First-principles data

crystal & symmetry & functional & nearest-neighbour Pt–Zn distance [angstrom] & distance between nearest platinum atoms [angstrom] & nearest-neighbour Pt–Sn distance [angstrom] \\
\hline
Pt$_9$Zn$_2$Sn & No. 123 & r²SCAN & 2.74 & 2.75 & 2.78 \\